First-principles data

Calculations on In in place of one Si atom 1.5 Å below the Si-terminated IrSi(011) surface (axes b < a < c) with rev-vdW-DF2 (remark: metastable, as the impurity lies lower away from the site) yield a perpendicular height of indium measured from the outermost atoms of the clean surface of -1.62 Å, a deviation of the indium atom from the regular lattice position of 0.32 Å, a nearest-neighbor In–Ir distance of 2.62 Å, a nearest-neighbor In–Si distance of 2.75 Å, a net Bader charge of In of 0.69 e and a maximum host-atom displacement Δr_max of 0.44 Å.
Calculations on the reaction Si-H* + SiCl4 → Si-SiCl3* + HCl (ligand exchange on a hydrogen-ended surface) on H-terminated Si(100)-(2×1) with one H per dimer atom (surface supercell of 1.18 nm²) with ωB97M-V//r²SCAN+rVV10 (remark: not checked against measurements) yield a ΔE_ads before reaction (negative if bound) of -0.39 eV, a net reaction energy including product desorption, from separated reactants to separated products of 0.41 eV, an E_rxn with the gaseous product still adsorbed, relative to the separated reactants of 0.23 eV and a desorption energy E_des (gaseous product) of 0.18 eV.
With ωB97X-D3(BJ), we obtain for gaseous AuCl(NH3) (name: amminechlorogold) an Au partial atomic charge (Hirshfeld) of 0.11 e, a Cl partial atomic charge (Hirshfeld) of -0.39 e and a q_Hirshfeld(NH3) of 0.28 e.
Calculations on an isolated system of one neutral rhodium atom and one neutral cadmium atom (classical trajectories on the repulsive branch of the lowest potential curve found, Rh impinging on stationary Cd, laboratory impact energy) with scalar-relativistic r²SCAN (remark: not checked against measurements) yield a −(1/N)(dE/dx)_n at E = 192 eV of 492 eV Å², a −(1/N)(dE/dx)_n at E = 575 eV of 944 eV Å², a −(1/N)(dE/dx)_n at E = 1915 eV of 1780 eV Å² and a −(1/N)(dE/dx)_n at E = 5746 eV of 2950 eV Å².
With binary-encounter-Bethe (BEB) theory on Hartree-Fock orbitals with an ωB97M-V threshold, we obtain for gaseous RuH2(CO)3 (name: tricarbonyldihydridoruthenium) (remark: not checked against measurements; Hartree-Fock's electronic state may differ from DFT's) a total electron-impact ionization cross section at 70 eV of 13.2 Å², a total electron-impact ionization cross section at 100 eV of 13.4 Å², a total electron-impact ionization cross section at 200 eV of 11.4 Å², a total electron-impact ionization cross section at 500 eV of 7.04 Å² and a total electron-impact ionization cross section at 1000 eV of 4.37 Å².
Calculations on a Zr atom (in C6H18N3Zr; bonded to 3 N, and to 2 O of the surface) of the adsorbed product of the step O-H* + Zr(NMe2)4 → O-Zr(NMe2)3* + HNMe2 on hydroxylated wurtzite ZnO(0001), with 5.6 bridging OH per nm² (coverage 0.92 per nm²) with HSE06 ΔSCF on r²SCAN+rVV10 geometries (remark: its lab check passed, but had no case like this; the slab has an unscreened polarization field; the slab's own field lowers the top's lines by roughly 0.2 eV against the substrate's; its calibration, in a metal, may not carry over; the product may have lower forms; less sure for a transition metal in a compound) yield a Zr 3d5/2 core-level binding energy (CLBE, from the surface's pre-adsorption vacuum level, aligned to one measured peak) of 183.69 eV.
With rev-vdW-DF2, we obtain for cyclo[C(CHCH₂)CHCHCHCH]* + O* → cyclo[C(CHCH)CHCHCHCH]* + OH* on Ru(101̄1) a stretched C-H bond length in the TS geometry (bond breaking) of 1.49 Å, a forming H-O bond distance at the TS of 1.25 Å, a TS imaginary mode frequency with a frozen slab (absolute value) of 1547 1/cm, a net Bader charge on the adsorbate in the activated complex of -1.55 e and a zero-point vibrational energy correction to the forward reaction barrier of -0.14 eV.
Calculations on the aqueous half-reaction [Co(C5H7O2)(H2O)4]²⁺ + e⁻ ⇌ [Co(C5H7O2)(H2O)4]⁺ (ligand, in any protonation state: acetylacetonate) with PBE0-D3(BJ)/SMD//B3LYP-D4 with 12 explicit outer waters (remark: the method's mean absolute error on like measurements is 0.19 V; a ligand is largely a radical, so the oxidation state is only formal) yield a standard potential E° vs. SHE of 1.49 V.